Computed values

With r²SCAN, we obtain for an oxygen dopant on a nitrogen site (O_N) in Ti4SiN2 (space group Cmcm) (1-in-12 replacement) a cell parameter a of 3.150 Å, a cell parameter along the b axis of 10.13 Å, a lattice constant c of 10.60 Å, a ⟨dNN⟩ (dopant site, 6-fold coordination) of 2.157 Å and a ΔV/V (per-atom volumes) of 0.022 %.
With r²SCAN, we obtain for a tellurium dopant on an antimony site (Te_Sb) (next to 4 In) in In4AlAs3Sb2 (space group R3m) (1-in-8 replacement) a cell parameter a of 4.397 Å, a lattice constant c of 54.11 Å, a ⟨dNN⟩ (dopant site, 4-fold coordination) of 2.903 Å and a ΔV/V (per-atom volumes) of 0.873 %.
Calculations on a rhenium dopant on a chromium site (Re_Cr) in Cr2GaC MAX phase (1-in-16 replacement) with r²SCAN (remark: doubtful) yield a cell parameter a of 2.918 Å, a lattice constant c of 12.57 Å, a ⟨dNN⟩ (dopant site, 3-fold coordination) of 2.060 Å and a ΔV/V (per-atom volumes) of 6.501 %.
With r²SCAN, we obtain for Ga3AlP2Sb2 (space group P3m1) a cell parameter a of 4.091 Å and a lattice constant c of 13.55 Å.